{"formula": "rearranged form of bare β-Si3N4(0001)", "case": "recoil ejection of Si from the surface, kick along the outward normal to the Si atom, which has 4 Si-N bonds to the surface and lies 0.61 Å below the highest atom, 1.50 nm² cell at 0 K", "xc": "r2SCAN", "mean Si-N bond length between it and the substrate before the kick [angstrom]": 1.76, "pre-recoil Bader charge QB of the Si that receives the kick [e]": 3.00, "mean Bader charge on the bonded N neighbors before the kick [e]": -2.23}